crystal & space group & case & method & remark & result \\
\hline
MgInAlO4 & Imma & neutral Al-on-In antisite, 28-atom cell, from the pure elements & BLYP & doubtful: it includes the strain energy of another functional's geometry & energy of formation -5.41 eV \\
β-bismuth monoiodide & - & neutral Bi vacancy (5-fold site), 24-site supercell, μ_Bi at the Bi-rich limit & PBE+D3(BJ) & doubtful & energy of formation 1.12 eV \\
PtNi$_4$Al$_5$ & P4/mmm, #123 & (1 1 0) surface plane, film thickness 4.1 Å & PBE & doubtful: it includes the strain energy of another functional's geometry & surface formation energy 1.65 J m⁻² \\
Ti$_3$AlCrN$_5$ & Cm, #8 & - & LDA & doubtful: it includes the strain energy of another functional's geometry & formation energy referenced to the C2/m phases of Ti$_3$Cr$_2$N$_5$ and Ti$_3$Al$_2$N$_5$ -8.043 meV/atom \\
ordered In$_{0.5}$Ga$_{0.5}$Se & Cm, #8 & two-dimensional crystal, 2-layer & LDA & - & ionization energy 5.55 eV \\
Mg$_2$Cd$_3$In$_3$ & P1, #1 & - & PBEsol & - & unit-cell parameter a 4.424 Å; unit cell dimension b 5.498 Å; c-axis length 8.310 Å; crystallographic density D$_x$ 6.814 g cm⁻³; average distance from each atom to its closest neighbor 3.104 Å; average distance d$_{avg}$ from Mg to the 12 nearest atoms 3.157 Å \\
MnNiTe2 & R3m & sheet, 1 layer & LDA & - & magnetization M 0.88 μB/atom \\
MoRu & P-6m2, #187 & (11-20) surface plane, film thickness 6.9 Å & BLYP & - & electronic density of states near the Fermi level (within about 0.2 eV) 1.166 states/eV per atom \\